First-principles data

Compound, Symmetry, Case, Theory, Metastable charge-state transition level (-1/0) referenced to the VBM [eV], Metastable charge-state transition level (-1/0) under the CBM [eV], Metastable charge-state transition level (-2/-1) referenced to the VBM [eV], Metastable charge-state transition level (-2/-1) under the CBM [eV]
hafnia, No. 29, complex of an aluminum substitutional on hafnium and a hydrogen interstitial defect, hybrid DFT (HSE06), 5.70, 0.38, 3.27, 2.82